RPBE on rescaled rev-vdW-DF2 geometries gives Cu_Ir in IrSi(011) (Si-terminated, site depth 0.6 Å) (c > a > b cell setting) (remark: the same calculation in rev-vdW-DF2 missed its lab check on pure metals) a substitution energy E_sub (Cu on the Ir site, elemental solid reference states) of 0.67 eV and an energy of the impurity at this site relative to the same kind of site 3.5 Å deep (negative means more stable here) of -0.04 eV.
r2SCAN+rVV10 on rescaled rev-vdW-DF2 geometries predicts that carbon incorporated at one Si lattice site 3.1 Å beneath the Si-terminated (111) surface of TiSi2 (C54) (indexed with a < b < c, C off-site after relaxation) (remark: the same calculation in rev-vdW-DF2 missed its lab check on pure metals; the clean surface is partly reconstructed) has a reaction energy for C substitution on the Si site, consuming CH4(g) and producing 2 H2(g) and Si(s) of 3.75 eV and an energy of the impurity at this site relative to the same kind of site 4.4 Å deep (negative means more stable here) of -0.27 eV.
BEEF-vdW on rescaled rev-vdW-DF2 geometries gives Cu in place of one Si atom in the top plane of the Si-terminated CoSi2(111) surface (remark: the same calculation in rev-vdW-DF2 missed its lab check on pure metals; the thin clean slab is slightly more stable with its upper planes slid) a substitution energy E_sub (Cu on the Si site, elemental solid reference states) of 1.24 eV and an energy of the impurity at this site relative to the same kind of site 6.1 Å deep (negative means more stable here) of 0.00 eV.
r2SCAN+rVV10 on rescaled rev-vdW-DF2 geometries predicts that Si in place of one Mo atom 1.7 Å below the Si-terminated hexagonal MoSi2(10-11) surface (off-site relaxation of Si) (remark: the same calculation in rev-vdW-DF2 missed its lab check on pure metals) has a substitution energy E_sub (Si on the Mo site, elemental solid reference states) of 2.22 eV and an energy of the impurity at this site relative to the same kind of site 4.6 Å deep (negative means more stable here) of -2.35 eV.
r2SCAN+rVV10 on rescaled rev-vdW-DF2 geometries gives a single Zr-for-Ir substitution 4.4 Å under the mixed Al–Ir termination of IrAl(110) (remark: the same calculation in rev-vdW-DF2 missed its lab check on pure metals) a substitution energy E_sub (Zr on the Ir site, elemental solid reference states) of 2.49 eV.
BEEF-vdW on rescaled rev-vdW-DF2 geometries gives Pd(111) with one top-layer Pd atom replaced by Al (remark: the same calculation in rev-vdW-DF2 missed its lab check on pure metals) a substitution energy E_sub (Al on the Pd site, elemental solid reference states) of -2.51 eV and an energy of the impurity at this site relative to the same kind of site 4.5 Å deep (negative means more stable here) of 0.22 eV.
rev-vdW-DF2 gives Br-substituted ScSi(010) (Sc-terminated, one Sc → Br, site depth 2.6 Å) (axes c < a < b, Br relaxes off the site) (remark: this method missed its lab check on pure metals; run without spin, though it may be magnetic) an energy to replace one scandium atom with bromine, referred to gaseous HBr less half a molecule of H2 and to solid scandium of 3.58 eV.
rev-vdW-DF2 gives substitutional Ag at a site 5.2 Å below the Rh(110) surface (remark: this method missed its lab check on pure metals) a substitution energy E_sub (Ag on the Rh site, elemental solid reference states) of 1.09 eV.
RPBE on rescaled rev-vdW-DF2 geometries predicts that substitutional Zn at a site 4.6 Å below the Nb(110) surface (remark: the same calculation in rev-vdW-DF2 missed its lab check on pure metals) has a substitution energy E_sub (Zn on the Nb site, elemental solid reference states) of 0.05 eV.
RPBE on r2SCAN geometries gives substitutional Au on the Ru site in amorphous Ru37Ta37N26 (mean across local environments, one per site) (remark: not checked against measurements; a learned potential made the glass; only 2 sites gave a value) a formation energy of the substitutional atom, bulk Au and Ru references of 0.65 eV.
BEEF-vdW on rescaled rev-vdW-DF2 geometries gives N in place of one Ta atom 1.3 Å below the Al-terminated Al3Ta(110) surface (N relaxes off the site) (remark: the same calculation in rev-vdW-DF2 missed its lab check on pure metals) a substitution energy of N for Ta (N referenced to gas-phase NH3 minus 3/2 H2, Ta to solid Ta) of 2.29 eV and an energy of the impurity at this site relative to the same kind of site 4.0 Å deep (negative means more stable here) of -0.04 eV.
rev-vdW-DF2 gives As_Nb in NbSi2(10-12) (Si-terminated, site depth 1.2 Å) (off-site relaxation of As) (remark: this method missed its lab check on pure metals; metastable, as a structure with a displaced host atom lies lower) a substitution energy of As for Nb (As referenced to gas-phase AsH3 minus 3/2 H2, Nb to solid Nb) of 1.40 eV.
r2SCAN+rVV10 on rescaled rev-vdW-DF2 geometries gives F-substituted Al3Ti(110) (Al-terminated, one Al → F, site depth 4.0 Å) (remark: the same calculation in rev-vdW-DF2 missed its lab check on pure metals) an energy to replace one aluminum atom with fluorine, referred to gaseous HF less half a molecule of H2 and to solid aluminum of 1.68 eV.
BEEF-vdW on rescaled rev-vdW-DF2 geometries predicts that the F_Ni defect 0.5 Å beneath the Ni/Si-terminated (111) surface of NiSi (indexed with b < a < c, F off-site after relaxation) (remark: the same calculation in rev-vdW-DF2 missed its lab check on pure metals; a host atom moved far off its site; metastable, as the impurity lies lower away from the site) has a formation energy of substitutional F on the Ni site, with μ_F from gas-phase HF − ½ H2 and μ_Ni from ferromagnetic bulk Ni of 0.12 eV and an energy of the impurity at this site relative to the same kind of site 4.0 Å deep (negative means more stable here) of -3.13 eV.
BEEF-vdW on rescaled rev-vdW-DF2 geometries gives Mo(111) with one top-layer Mo atom replaced by Ge (remark: the same calculation in rev-vdW-DF2 missed its lab check on pure metals) a substitution energy E_sub (Ge on the Mo site, elemental solid reference states) of -1.71 eV and an energy of the impurity at this site relative to the same kind of site 5.2 Å deep (negative means more stable here) of -2.16 eV.
r2SCAN+rVV10 on rescaled rev-vdW-DF2 geometries predicts that a single S-for-Sc substitution 4.9 Å under the mixed Al–Sc termination of Al3Sc(111) (off-site relaxation of S) (remark: the same calculation in rev-vdW-DF2 missed its lab check on pure metals) has a S_Sc defect formation energy with chemical potentials from gas-phase H2S minus H2 for S and the elemental solid for Sc of 2.80 eV.